Formula & System & Method & Remark & TS energy relative to separated reactants [eV] & Transition-state energy relative to the adsorbed state [eV] & Transition-state energy difference between the inhibited and uninhibited surfaces (inhibited − uninhibited, each at its best site) [eV] \\
\hline
amorphous SiO2 with 4.1 OH per nm² & reaction O-H* + Ru(cymene)(chd) → O-Ru(cymene)(chd·H)* (Ru(cymene)(chd) = (1,3-cyclohexadiene)(p-cymene)ruthenium) at a full inhibitor layer of (dimethylamino)trimethylsilane (bound by SiMe3(NMe2) + H* → SiC3H9* + C2H7N; 2.8 per nm²), less one molecule per cell,, 1.45 nm² cell & r²SCAN+rVV10 & not checked against measurements; an unconfirmed saddle; one patch of a glass that a learned potential made; the slab has a lower form & 0.31 & 1.21 & 0.94 \\